DFT results

LaFeC (No. 12)
functional: r2SCAN meta-GGA
mean local plus induced spin moment per Fe atom: 1.24 Bohr magnetons

Na2ReF7 (No. 15)
functional: r2SCAN meta-GGA
mean local plus induced spin moment per Re atom: 2 Bohr magnetons

Sr3Fe2PtO9 (No. 164)
functional: r2SCAN meta-GGA
mean local plus induced spin moment per Fe atom: 4.53 Bohr magnetons

GaV2S4 (No. 44)
functional: r2SCAN meta-GGA
mean local plus induced spin moment per V atom: 0.65 Bohr magnetons